We ran r2SCAN meta-GGA on Ag₈PbMg₁₆CdGa₆S₃₂ (101̄) (space group P1) and found that its surface energy per unit area is 0.55 J m⁻².

We ran r2SCAN meta-GGA on B₃C₁₇ (213̄1) (space group R3̄) and found that its surface energy per unit area is 2.47 J m⁻².

When the (0001) surface of NaNb3Mo2O14 (space group R32) is calculated with r2SCAN meta-GGA, the surface energy per unit area is 0.14 J m⁻².

We ran r2SCAN+rVV10 on the (100) surface of MnIn23As8Se23Br (space group Cm) (remark: may be polar) and found that its surface energy per unit area is 0.55 J m⁻².

We ran r2SCAN meta-GGA on Pb₃Pt₂Sn₃O₁₆ (010) (space group P2) (remark: may be polar) and found that its surface energy per unit area is 1.14 J m⁻².

When Zn₂Ti₃Ta₂O₁₃ (012̄) (space group P1̄) is calculated with r2SCAN meta-GGA (remark: perhaps lowered by a distortion), the surface energy per unit area is 1.06 J m⁻².

When Bi₃B₄Br₅ (213̄1) (space group R3) is calculated with r2SCAN+rVV10 (remark: perhaps lowered by a distortion), the surface energy per unit area is 0.28 J m⁻².

We ran r2SCAN meta-GGA on RbTl₂I₃ (101̄1) (space group P3̄m1) and found that its surface energy per unit area is 0.14 J m⁻².

We ran r2SCAN meta-GGA on Ta₅N₆ (0001) (space group P6₃/mcm) and found that its surface energy per unit area is 2.40 J m⁻².

We ran r2SCAN meta-GGA on LuAg₃Sc₂S₆ (21̄1̄2) (space group P31m) and found that its surface energy per unit area is 0.52 J m⁻².

We ran r2SCAN+rVV10 on Mg₂InGaI₆ (102̄) (space group P2₁/m) and found that its surface energy per unit area is 0.20 J m⁻².

We ran r2SCAN meta-GGA on Hf₃CoSi₃ (001) (space group C2/m) and found that its surface energy per unit area is 1.89 J m⁻².

When the (0001) surface of BaCu2Ga (space group R-3m) is calculated with DFT (PBEsol), the surface energy per unit area is 0.76 J m⁻².

When the (112) surface of KTl3F4 (space group P4/nmm) is calculated with r2SCAN+rVV10, the surface energy per unit area is 0.29 J m⁻².

When elpasolite Cs₂NaBiBr₆ (210) is calculated with r2SCAN+rVV10 (remark: perhaps lowered by a distortion), the surface energy per unit area is 0.27 J m⁻².

When TiSi₁₅C₁₆ (110) (space group I4̄3m) is calculated with r2SCAN meta-GGA, the surface energy per unit area is 2.92 J m⁻².

When Ca₄NiAu₇ (101) (space group Pm) (spin polarization neglected) is calculated with r2SCAN meta-GGA, the surface energy per unit area is 0.75 J m⁻².

When Mn₂NbGa (010) (space group Cmcm) is calculated with r2SCAN meta-GGA, the surface energy per unit area is 1.47 J m⁻².

When the (0001) surface of 1T-NbS2 (space group P-3m1) is calculated with r2SCAN+D4, the surface energy per unit area is 0.17 J m⁻².

When TiCoGe (210) (space group F4̄3m) is calculated with r2SCAN meta-GGA, the surface energy per unit area is 1.83 J m⁻².

We ran r2SCAN meta-GGA on alpha-sodium aluminum dioxide (101̄4) and found that its surface energy per unit area is 0.86 J m⁻².

We ran r2SCAN+rVV10 on RuInGa₂ (111) (space group P4₂/mnm) and found that its surface energy per unit area is 1.37 J m⁻².

When LiPd₄ (121) (space group I4/m) is calculated with r2SCAN meta-GGA, the surface energy per unit area is 1.38 J m⁻².

When Y₂AlSi₂ (130) (space group Immm) is calculated with r2SCAN meta-GGA, the surface energy per unit area is 1.28 J m⁻².